Formula  Symmetry  Theory  Remark  Energy of mixing from CaPbTi2O6 and CaPbHf2O6 in the Pmm2 structure [meV/atom]
CaPbHfTiO6  Pm  MACE-MPA-0 (machine-learned potential)  doubtful: the cell and its end members may not have kept one structure  9.910